First-principles data

DFT (PBEsol) gives TiO2 in the rutile structure ((001) thin film strained to match RuO2 in plane, space group P42/mnm, a ≤ b in the ideal rutile setting) (remark: not checked against measurements) a unit-cell dimension a of 4.466 Å, a b-axis lattice constant of 4.466 Å, a c-axis length of 2.998 Å and a V_f.u. of 29.90 Å3.
B3LYP-D4/C-PCM with no outer waters gives aqueous [Hg(C2H3O2)(H2O)3]⁺ (roughly trigonal bipyramidal, singlet, ligand bound by 2 carboxyl O; ligand, in any protonation state: acetate) a length of the O–H bond to the most positive H atom of 0.973 Å, a zero-point vibrational energy of 321.1 kJ/mol and a coordination number of Hg of 5.